Simulation summary

* a-GaZnO (Ga:Zn = 1:5), O atom (bonded to 1 Ga and 3 Zn; 2.81 Å from the defect) at an O vacancy with one H 2.1 Å away (charge -1; as H on metal; the missing O was bonded to 1 Ga and 2 Zn; the metals nearest to the vacant site are Ga at 1.4 Å, Zn at 1.7 Å, Zn at 1.7 Å, Zn at 2.9 Å and Ga at 3.2 Å): r2SCAN (remark: such values missed their lab check; a learned potential made the glass; metals trap two of the electrons, and in HSE06 such forms are almost never as stable as charge +1) C_Q(¹⁷O) -2.66 MHz, quadrupolar asymmetry parameter η_Q 0.69
* amorphous InGaZnO_x (In/Ga/Zn molar ratio 3/2/1), O atom (bonded to 2 In and 2 Ga; 2.88 Å from the defect) at an O vacancy with one H 2.9 Å away (charge -1; as H on metal; the missing O was bonded to 1 In, 1 Ga and 2 Zn; the metals nearest to the vacant site are Ga at 1.7 Å, In at 1.9 Å, Zn at 2.2 Å, Zn at 2.3 Å and In at 3.6 Å): LAK on r2SCAN geometries (remark: such values missed their lab check; a learned potential made the glass; it may ionize in a larger cell; metals trap two of the electrons, and in HSE06 such forms are almost never as stable as charge +1) C_Q(¹⁷O) -3.23 MHz
* amorphous InGaZnO_x (In/Ga/Zn molar ratio 4/1/1), O atom (bonded to 2 In and 2 Ga; 2.86 Å from the defect) at an O vacancy with one H 4.1 Å away (charge -1; as H on metal; the missing O was bonded to 3 In and 1 Ga; the metals nearest to the vacant site are In at 1.6 Å, In at 1.7 Å, In at 2.5 Å, In at 3.3 Å and In at 3.4 Å): HSE06 on r2SCAN geometries (remark: such values missed their lab check; a learned potential made the glass; it may ionize in a larger cell; metals trap two of the electrons, and in HSE06 such forms are almost never as stable as charge +1) C_Q(¹⁷O) 3.97 MHz
* a-GaZnO (Ga:Zn = 2:1), O atom (bonded to 2 Ga and 1 Zn; 3.18 Å from the defect) at interstitial H (charge -1; as a hydroxyl; nearest metals Ga at 2.4 Å, Zn at 2.5 Å, Ga at 2.7 Å, Zn at 2.8 Å and Ga at 2.9 Å): r2SCAN (remark: such values missed their lab check; a learned potential made the glass; metals trap two of the electrons; includes a lasting rearrangement of the glass; the sign means little, as η is near 1) C_Q(¹⁷O) 5.13 MHz, quadrupolar asymmetry parameter η_Q 0.93
* amorphous In-Zn oxide (In:Zn = 1:2), O atom (of a hydroxyl; neighbours Zn at 2.07 Å (which has 5 O), In at 2.25 Å (5 O), In at 2.26 Å (4 O); H at 0.993 Å; 0.99 Å from the defect) at interstitial H (charge -1; as a hydroxyl; nearest metals Zn at 2.4 Å, Zn at 2.4 Å, Zn at 2.4 Å, Zn at 2.4 Å and In at 2.5 Å): r2SCAN (remark: such values missed their lab check; a learned potential made the glass; it may ionize in a larger cell; metals trap two of the electrons, and in HSE06 such forms are almost never as stable as charge +1) C_Q(¹⁷O) -4.58 MHz, quadrupolar asymmetry parameter η_Q 0.14
* amorphous InGaZnO_x (In/Ga/Zn molar ratio 2/3/1), O atom (bonded to 2 In and 1 Ga; 2.82 Å from the defect) at an O vacancy (charge 0; the missing O was bonded to 1 In and 2 Ga; nearest metals Ga at 1.6 Å, In at 1.7 Å, Ga at 2.2 Å, Zn at 2.9 Å and In at 3.1 Å): LAK on r2SCAN geometries (remark: such values missed their lab check; a learned potential made the glass) C_Q(¹⁷O) 5.54 MHz
* amorphous InGaZnO_x (In/Ga/Zn molar ratio 5/1/6), O atom (bonded to 1 In and 3 Zn; 3.83 Å from the defect) at an O vacancy holding one H (charge -1; as H on metal; the missing O was bonded to 1 In and 2 Zn; nearest metals Zn at 1.9 Å, Zn at 2.0 Å, In at 2.4 Å, In at 2.7 Å and Zn at 2.8 Å): LAK on r2SCAN geometries (remark: such values missed their lab check; a learned potential made the glass; metals trap two of the electrons, and in HSE06 such forms are almost never as stable as charge +1) C_Q(¹⁷O) -1.60 MHz
* a-GaZnO (Ga:Zn = 1:2), O atom (bonded to 1 Ga and 3 Zn at 1.90 to 2.30 Å) (the higher in coupling of 2 such), pristine, quenched model 5: HSE06 on r2SCAN geometries (remark: such values missed their lab check; a learned potential made the glass) C_Q(¹⁷O) 5.03 MHz
* amorphous In-Zn oxide (In:Zn = 5:1), O atom (bonded to 3 In; 3.60 Å from the defect) at an O vacancy (charge +2; the missing O was bonded to 4 In; nearest metals In at 2.3 Å, In at 2.7 Å, In at 2.7 Å, In at 2.9 Å and In at 3.5 Å): r2SCAN (remark: such values missed their lab check; a learned potential made the glass; includes a lasting rearrangement of the glass) C_Q(¹⁷O) 3.69 MHz, quadrupolar asymmetry parameter η_Q 0.51
* amorphous Ga-Zn oxide (Ga:Zn = 5:1), O atom (bonded to 2 Ga and 1 Zn at 1.82 to 1.99 Å), defect-free, quenched sample 5: HSE06 on r2SCAN geometries (remark: such values missed their lab check; a learned potential made the glass) C_Q(¹⁷O) 5.74 MHz
* a-InZnO (In:Zn = 1:5), O atom (bonded to 3 In and 1 Zn; 3.24 Å from the defect) at interstitial H (charge +1; as a hydroxyl; nearest metals Zn at 2.4 Å, Zn at 2.4 Å, Zn at 2.6 Å, Zn at 2.6 Å and In at 2.7 Å): LAK on r2SCAN geometries (remark: such values missed their lab check; a learned potential made the glass) C_Q(¹⁷O) 1.54 MHz
* a-InGaO (In:Ga = 3:1), O atom (bonded to 2 Ga at 1.81 to 1.85 Å), pristine, quenched model 6: HSE06 on r2SCAN geometries (remark: such values missed their lab check; a learned potential made the glass) C_Q(¹⁷O) -4.25 MHz